First-principles data

[PBEsol ΔSCF on r2SCAN+rVV10 geometries] OH-terminated β-Ga2O3(010) with 5.8 terminal and 5.8 bridging hydroxyls per nm², surface Ga atom (bonded to 5 O, and to O of the adsorbate; 1.7 Å below the adsorbate-free surface's top heavy atom) beside the adsorbed product of the step O-H* + AlMe2(OiPr) → O-AlMe(OiPr)* + CH4, surface coverage 0.73 nm⁻² (remark: its lab check passed, but had no case like this; its calibration, in a metal, may not carry over; the product may have lower forms): Ga 2p3/2 BE (vs. E_vac of the adsorbate-free surface, one-point calibration to experiment) = 1122.27 eV